{"compound": "rhombohedral Bi₄SeS₂", "space_group": "No. 166", "method": "r²SCAN+rVV10", "crystallographic density D_x [g/cm³]": 7.97, "formation energy ΔE_cp relative to the most competing phases [meV atom⁻¹]": 42, "atomization energy per atom [eV atom⁻¹]": 3.00, "DOS at the Fermi level [per eV per atom]": 0.11}
{"compound": "VB2O4", "space_group": "Pbcn", "method": "r²SCAN+U", "crystallographic density D_x [g/cm³]": 3.20, "formation energy ΔE_cp relative to the most competing phases [meV atom⁻¹]": 104}
{"compound": "rhombohedral BeBa₃O₄", "space_group": "No. 167", "method": "r2SCAN", "crystallographic density D_x [g/cm³]": 5.72, "atomization energy per atom [eV atom⁻¹]": 5.50}
{"compound": "hexagonal Ru₁₉Nd₅P₁₂", "space_group": "No. 189", "method": "r2SCAN", "crystallographic density D_x [g/cm³]": 9.16, "formation energy ΔE_cp relative to the most competing phases [meV atom⁻¹]": -22, "DOS at the Fermi level [per eV per atom]": 0.45}
{"compound": "monoclinic Bi₂O₆S", "space_group": "No. 15", "method": "r2SCAN", "crystallographic density D_x [g/cm³]": 7.68, "formation energy ΔE_cp relative to the most competing phases [meV atom⁻¹]": -44, "atomization energy per atom [eV atom⁻¹]": 4.21}
{"compound": "hexagonal V₃Ta₂Si", "space_group": "No. 194", "method": "r2SCAN", "crystallographic density D_x [g/cm³]": 10.32, "formation energy ΔE_cp relative to the most competing phases [meV atom⁻¹]": 36, "atomization energy per atom [eV atom⁻¹]": 6.14, "DOS at the Fermi level [per eV per atom]": 0.90}
{"compound": "Pb15TiO17", "space_group": "Pmm2", "method": "r²SCAN+rVV10", "crystallographic density D_x [g/cm³]": 9.25, "formation energy ΔE_cp relative to the most competing phases [meV atom⁻¹]": 5, "atomization energy per atom [eV atom⁻¹]": 4.49}
{"compound": "rock-salt yttrium bismuthide", "method": "r²SCAN+rVV10", "crystallographic density D_x [g/cm³]": 7.94, "formation energy ΔE_cp relative to the most competing phases [meV atom⁻¹]": -265, "atomization energy per atom [eV atom⁻¹]": 4.59, "DOS at the Fermi level [per eV per atom]": 0.11}